r²SCAN+rVV10 run on tetragonal Mn-Cu-Ga compound MnCu2Ga in P4/mmm, In_Ga, 1 in 8 finished: substitution energy E_sub = 0.7 eV
DFT-r2SCAN run on tetragonal ordered K0.75Rb0.25LiTe in I4mm finished: Debye temperature from elastic constants = 201.5 K
SevenNet-0 (machine-learned potential) run on trigonal PbVAsO6 in P312 (remark: without LO-TO splitting) finished: top zone-centre optical mode = 652 cm^-1
PET-MAD-S 1.6 (machine-learned potential) run on hexagonal Ti-Ir-In compound Ti3Ir2In3 in P-62m finished: E_f = -0.6 eV atom⁻¹